First-principles data

Q: What does r2SCAN+rVV10 give for F-substituted AlN(0001) (3.0 N per nm² → 3 F each, F/Al_top = 3/4) (in-plane supercell area: 1.00 nm2) (remark: a rebuilt layer, which a real surface needn't reach; from a provisional projection; the polar slab has an unscreened field)?
A: The pre-modification mean ICOHP of intact back-bonds to F and N at surface Al sites that receive 1 added F is -5.20 eV and the ⟨ICOHP⟩ after modification (intact back bonds to F and N, surface Al with 1 added F) is -5.40 eV.